First-principles data

HSE06 on r2SCAN geometries gives an O atom (bonded to 3 Ga; 3.74 Å from the defect) at an O vacancy (charge 0; the missing O was bonded to 2 Ga and 1 Zn; nearest metals Ga at 1.6 Å, Zn at 1.8 Å, Ga at 2.3 Å, Ga at 2.5 Å and Zn at 3.4 Å) in a-Ga-Zn-O (cation ratio Ga:Zn = 2:1) (remark: such values missed their lab check; a learned potential made the glass) a quadrupole coupling C_Q of ¹⁷O of 6.05 MHz. HSE06 on r2SCAN geometries predicts that an O atom (bonded to 3 Ga at 1.83 to 2.26 Å) in Ga2O3 with an amorphous structure (quenched structure 6, no defects) (remark: such values missed their lab check; a learned potential made the glass) has a quadrupole coupling C_Q of ¹⁷O of 5.40 MHz.